Simulation summary

compound, space group, case, method, remark, result
PbTiO2Te, Pmm2, -, r²SCAN, doubtful: it includes the strain energy of another functional's geometry, E_form -1.64 eV per atom
Y2ScBN4, I4/mmm, -, GGA-PBE, -, crystallographic density Dx 4.762 g/cm^3; mean nearest-neighbour distance 1.964 Å; cell parameter a 4.827 Å; c 8.669 Å; average of the 6 shortest interatomic distances from the B site 2.123 Å
intermetallic RhCuAl4, I422, -, BLYP, "doubtful: the k-mesh, or the interpolation on it, may be too coarse", DOS within ~0.2 eV of EF 0.384 states/eV per atom
TiRuIrAl, P4mm, +3% uniaxial strain along [001], GGA-PBEsol, doubtful, strain energy per atom 12.70 meV per atom